formula & symmetry & case & theory & remark & substitution energy [eV] \\
\hline
pyrite-type PdN2 & Pa-3 & As substituting for N, 1 in 32 & DFT (r2SCAN) & doubtful & 0.48 \\
Pb3CdS2Te2 & Pm, monoclinic & Ga-for-Cd substitution, 1 in 4 & hybrid DFT (HSE06) & doubtful: it includes the strain energy of another functional's geometry & 0.66 \\
AgCuZnSiTe4 & I-4, tetragonal & B-for-Si substitution, 1 in 4 & hybrid DFT (HSE06) & doubtful: it includes the strain energy of another functional's geometry & 1.64 \\
Zr2S3 & R-3, rhombohedral & Hf-for-Zr substitution (site 2 of 3), 1 in 16 & OFR2 & doubtful: it includes the strain energy of another functional's geometry & 0.16 \\
cubic Laves phase ZrCo2 & - & Y-for-Zr substitution, 1 in 8 & optB88-vdW & doubtful: it includes the strain energy of another functional's geometry & 0.54 \\
spinel magnesium orthogermanate & - & Lu-for-Mg substitution, 1 in 8 & PBEsol+D3(BJ) & doubtful: it includes the strain energy of another functional's geometry & 0.40 \\
Ni2In3 & P-3m1, trigonal & Lu-for-In substitution (11-fold site), 1 in 18 & MACE-MPA-0 (machine-learned potential) & - & -0.54 \\
Mg2ZnO3 & P-3m1, trigonal & Bi-for-Zn substitution, 1 in 4 & DFT-PBEsol & - & 4.56 \\
La4PdAg3 & P4/mmm & Li substituting for Ag (14-fold site), 1 in 12 & r2SCAN+D3(BJ)-ATM+SOC & doubtful: it includes the strain energy of another functional's geometry & 0.57 \\
tin diselenide & - & P-for-Se substitution in a sheet, 1 in 24 & PET-MAD-S 1.6 (machine-learned potential) & - & 1.89 \\
Ca2Ni4AlSi3 & C222, orthorhombic & Sb-for-Si substitution (4-fold site), 1 in 9 & DFT (r2SCAN) & - & 0.21 \\
Hf4Se7Te & P3m1, trigonal & As-for-Se substitution (site 6 of 7), 1 in 21 & N12 & doubtful: it includes the strain energy of another functional's geometry & 1.98 \\
α-beryllium oxide & - & Ge-for-Be substitution, 1 in 36 & TM & doubtful: it includes the strain energy of another functional's geometry & 7.68 \\
La2Au3Zn4Ga & P-4m2, tetragonal & In-for-Zn substitution (site 1 of 3), 1 in 16 & r2SCAN+SOC & doubtful: it includes the strain energy of another functional's geometry & -0.13 \\
Ca2BiAs & P4/mmm, tetragonal & Pb-for-Bi substitution, 1 in 8 & DFT-PBEsol & - & 0.38 \\
rock-salt lead selenide & Fm-3m, cubic & Ni-for-Pb substitution, 1 in 16 & DFT-PBEsol & - & 2.25 \\
TiCuAl & Imma & In substituting for Al, 1 in 12 & DFT (r2SCAN) & - & 1.06 \\
tungsten oxytetrachloride & I4, tetragonal & vanadium-for-W substitution, 1 in 5 & MS0 & doubtful: it includes the strain energy of another functional's geometry & 0.75 \\
4H-silver & - & Zn at a substitutional site (site 2 of 2), 1 in 36 & DFT (LDA) & doubtful: it includes the strain energy of another functional's geometry & -0.29 \\
Mg2ZrTiO6 & P4mm & V substituting for Ti, 1 in 4 & SCAN+rVV10 & doubtful: it includes the strain energy of another functional's geometry & 2.07 \\
InGa2N3 & Pmn2_1, orthorhombic & Sn-for-In substitution, 1 in 4 & hybrid DFT (HSE06) & doubtful: it includes the strain energy of another functional's geometry & 1.24 \\
Sn2Pt2S5Se3 & P3m1 & Ga substituting for Pt (next to 6 S), 1 in 6 & r2SCAN+D3(BJ) & - & -0.22 \\
Mg3Pd4Sb & R-3m, rhombohedral & Bi-for-Sb substitution, 1 in 4 & r2SCAN+SOC & doubtful: it includes the strain energy of another functional's geometry & 0.90 \\
RuCo8S8 & I4/mmm, tetragonal & Se-for-S substitution (4-fold site), 1 in 16 & PET-OMat-S (machine-learned potential) & - & 0.62 \\